reconstructed amorphous Al2O3 with F, recoil ejection of AlF from the surface, outward-normal kick to the whole AlF group incl. shared ligands, 4 Al-O, 1 Al-F and 1 F-Al bonds to the surface, Al 2.99 Å below the highest atom, 1.11 nm² cell, 0 K, one trajectory, 21.05 eV recoil, departing fragment = kicked atoms plus ligands that stayed on them, minus any that broke away; r²SCAN molecular dynamics (remark: a learned potential made the glass); M_frag (atomic spheres) at 55.93 fs: 0.19 μB; M_frag (atomic spheres) at 77.75 fs: 0.11 μB; M_frag (atomic spheres) at 95.45 fs: 0.21 μB; M_frag (atomic spheres) at 113.92 fs: 0.26 μB
reconstructed bare monoclinic HfO2(001) with O then replaced by S at 11.4 per nm², recoil ejection of Hf from the surface, kick along the outward normal to the Hf atom, which has 2 Hf-O and 5 Hf-S bonds to the surface and lies 1.36 Å below the highest atom, 1.06 nm² cell at 0 K, one trajectory after a recoil of 21.3 eV, the departing fragment being the kicked atoms with any ligands that hung on them, less any that have broken away; r²SCAN molecular dynamics; M_frag (atomic spheres) at 10.59 fs: 0.00 μB; M_frag (atomic spheres) at 22.62 fs: 0.00 μB; M_frag (atomic spheres) at 35.52 fs: 0.00 μB; M_frag (atomic spheres) at 46.81 fs: 0.00 μB; M_frag (atomic spheres) at 61.08 fs: 0.00 μB; M_frag (atomic spheres) at 73.75 fs: 0.00 μB
H-covered Si(110) (one H on each first-layer Si) after incorporating 1.6 HCl units per nm² of surface, recoil ejection of Cl from the surface, kick along the outward normal to the Cl atom, which has 1 Cl-Si bond to the surface and is outermost, 1.25 nm² cell at 0 K, one trajectory after a recoil of 4.276 eV, the departing fragment being the kicked atoms with any ligands that hung on them, less any that have broken away; r²SCAN molecular dynamics; M_frag (atomic spheres) at 10.64 fs: 0.00 μB; M_frag (atomic spheres) at 23.34 fs: 0.00 μB; M_frag (atomic spheres) at 38.74 fs: 0.00 μB; M_frag (atomic spheres) at 69.54 fs: 0.00 μB; M_frag (atomic spheres) at 98.14 fs: 0.04 μB; M_frag (atomic spheres) at 159.74 fs: 0.06 μB
non-crystalline InGaZnO4 with OH, in reconstructed form, recoil ejection of Ga(OH) from the surface, simulated at 0 K in a 1.16 nm² cell, one trajectory: Ga(OH) (3 Ga-O bonds to the surface, Ga 2.48 Å below the highest atom) kicked as a whole along the outward normal with 16.61 eV, the departing fragment being the kicked atoms plus any ligands held on them, less any that have broken away; r²SCAN molecular dynamics (remark: may be off, as the trajectory didn't conserve energy well; a learned potential made the glass); M_frag (atomic spheres) at 8.73 fs: 0.00 μB; M_frag (atomic spheres) at 17.73 fs: 0.00 μB; M_frag (atomic spheres) at 28.23 fs: 0.00 μB; M_frag (atomic spheres) at 38.73 fs: 0.00 μB; M_frag (atomic spheres) at 52.23 fs: 0.00 μB; M_frag (atomic spheres) at 65.73 fs: 0.00 μB